DFT results

Interstitial rhodium (Rh$_\text{i}$) in wurtzite GaN (charge +1, spin 1, about C3v symmetry, nucleus: Ga with 4 N at 1.94 to 1.96 Å, 3.95 Å from the atom with the most spin, mean of 3 alike) was studied in DD-PBE0 on HSE06 geometries, where its e²qQ/h for ⁶⁹Ga equals 7.23 MHz and its Voronoi spin population of the atom equals 0.011 electrons.
Iridium on the gallium site (Ir$_\text{Ga}$) in β-Ga$_{2}$O$_{3}$ (charge +2, spin 1, on the Ga site with 6 O at a mean 2.00 Å, about Cs symmetry, nucleus: Ga with 6 O at 1.90 to 2.21 Å, 3.17 Å from the atom with the most spin, mean of 2 alike) was studied in HSE06, where its e²qQ/h for ⁶⁹Ga equals 14.2 MHz, its η$_{Q}$ equals 0.74, its Voronoi spin population of the atom equals 0.005 electrons, its s-orbital spin population in the atom's PAW sphere equals 0.002 electrons, its integrated p spin density inside the atomic PAW sphere equals 0.003 electrons and its integrated d spin density inside the atomic PAW sphere equals 0.001 electrons.